* Al3Ni (Cmmm, #65), neutral vacancy on the Al sublattice (next to 8 Al and 4 Ni), 32-atom cell, Ni-rich: DFT-PBEsol (remark: doubtful) defect formation energy 0.53 eV
* ZrNbCN (P4/mmm), neutral O interstitial, 32-atom cell, from the pure elements: DFT-PBEsol defect formation energy 1.01 eV
* KLiTi4O8 (F-43m), neutral O vacancy (3-fold site), 28-atom cell, from the pure elements: MACE-MPA-0 (machine-learned potential) defect formation energy 4.14 eV
* ordered Ge0.5Si2.5N4 (I-4, #82), neutral Ge on the Si site (site 2 of 2), 28-atom cell, from the pure elements: DFT (LDA) defect formation energy 2.32 eV
* TaSiC2 (P3m1), neutral H interstitial, 32-atom cell, from the pure elements: MACE-MPA-0 (machine-learned potential) defect formation energy 0.29 eV
* ScAlN2 (R3m), neutral N vacancy (next to 1 Al and 3 Sc), 28-atom cell, from the pure elements: SevenNet-0 (machine-learned potential) defect formation energy 4.31 eV
* B2Co2La (I4/mmm, #139), neutral vacancy on the Co sublattice, 25-atom cell, from the pure elements: DFT-PBEsol defect formation energy 3.41 eV
* BaSr3F8 (Pm-3m), neutral Ba interstitial, 24-atom cell, from the pure elements: SevenNet-l3i5 (machine-learned potential) defect formation energy 4.50 eV
* ordered AlSe0.5S0.5, neutral vacancy on the S sublattice in a sheet, 36-atom cell, from the pure elements: DFT-PBEsol defect formation energy 3.64 eV
* hexagonal B2V, neutral N interstitial, 24-atom cell, B-rich: DFT-PBE defect formation energy 4.99 eV
* BiGeSb3Se7 (P3m1, #156), neutral vacancy on the Se sublattice (site 5 of 7), 36-atom cell, from the pure elements: r²SCAN+rVV10 defect formation energy 1.52 eV
* M'-O4TaY, neutral Ta on the Y site, 24-atom cell, from the pure elements: PET-OMat-S (machine-learned potential) defect formation energy 5.55 eV
* HfS3TeZr, neutral S on the Te site in a sheet, 36-atom cell, from the pure elements: r²SCAN+SOC (remark: doubtful: it includes the strain energy of another functional's geometry) defect formation energy -1.24 eV
* InGa2Bi3 (P3m1), neutral Bi vacancy (next to 3 Ga and 1 In), 24-atom cell, from the pure elements: DFT-PBE defect formation energy 1.24 eV
* S4TaW (P-6m2, #187), neutral vacancy on the S sublattice (next to 3 Ta), 24-atom cell, from the pure elements: PBE+D3(BJ) defect formation energy 3.18 eV
* In2Mn2O7 (Fd-3m), neutral Mn vacancy, 44-atom cell, from the pure elements: DFT-PBEsol (remark: doubtful) defect formation energy 9.89 eV
* ordered Ge0.75Si0.25 (Cm, #8), neutral vacancy on the Ge sublattice (site 6 of 9), 36-atom cell, Ge-rich: DFT-r2SCAN (remark: doubtful: it includes the strain energy of another functional's geometry) defect formation energy 2.74 eV
* MgPb3Se4 (R-3m, #166), neutral Pb self-interstitial, 32-atom cell, from the pure elements: DFT-PBEsol (remark: doubtful: it includes the strain energy of another functional's geometry) defect formation energy 2.48 eV
* AlB2-type TaB2 (P6/mmm), neutral B vacancy, 24-atom cell, Ta-rich: DFT-PBE (remark: doubtful: it includes the strain energy of another functional's geometry) defect formation energy -1.20 eV
* GeSi3C3Sn (P3m1), neutral Ge vacancy, under -1.5% of biaxial strain in the (0001) plane (on the ordered crystal's own axes), 32-atom cell, from the pure elements: PET-MAD-S 1.6 (machine-learned potential) defect formation energy -1.25 eV
* HfO8Si2Zr (I-4m2, #119), neutral O self-interstitial, 36-atom cell, from the pure elements: MACE-MPA-0 (machine-learned potential) defect formation energy 2.51 eV
* CuGaAl4O8 (F-43m), neutral O vacancy (next to 3 Al and 1 Cu), 28-atom cell, from the pure elements: DFT (LDA) defect formation energy 5.51 eV
* InGaAlN3 (P3m1), neutral Ga-on-Al antisite (site 2 of 2), 36-atom cell, from the pure elements: SevenNet-l3i5 (machine-learned potential) defect formation energy 1.65 eV
* BC2N (Pmm2, #25), neutral B on the C site (next to 2 C and 2 N), 32-atom cell, from the pure elements: DFT (LDA) (remark: doubtful: it includes the strain energy of another functional's geometry) defect formation energy -1.22 eV
* BiSb3Te6 (Cm, #8), neutral vacancy on the Sb sublattice (site 1 of 3), 30-atom cell, from the pure elements: PBE+D3 defect formation energy 1.85 eV
* β-Li3Sb, neutral H interstitial, 32-atom cell, Sb-rich: PBEsol+D3(BJ) (remark: doubtful: it includes the strain energy of another functional's geometry) defect formation energy 1.04 eV
* ordered Ga1.5Al0.5O3 (R3, #146), neutral vacancy on the O sublattice (site 1 of 2), 40-atom cell, from the pure elements: MACE-MPA-0 (machine-learned potential) defect formation energy 5.28 eV
* K2BrCl (P4/mmm), neutral Cl vacancy, 32-atom cell, from the pure elements: DFT-PBEsol defect formation energy 4.40 eV
* BiGe2Sb3Te8 (P1, #1), neutral Cu interstitial, 28-atom cell, from the pure elements: SevenNet-l3i5 (machine-learned potential) defect formation energy -0.03 eV
* ordered In0.5Al0.5N (P3m1, #156), neutral vacancy on the In sublattice (site 1 of 3), 36-atom cell, from the pure elements: PET-OMat-S (machine-learned potential) defect formation energy 5.75 eV
* BaNb2O6Ta (Amm2, #38), neutral vacancy on the Nb sublattice, 30-atom cell, from the pure elements: MACE-MPA-0 (machine-learned potential) defect formation energy -2.47 eV
* InPS4 (I-4, #82), neutral vacancy on the In sublattice, 30-atom cell, from the pure elements: DFT-r2SCAN (remark: doubtful: it includes the strain energy of another functional's geometry) defect formation energy 4.64 eV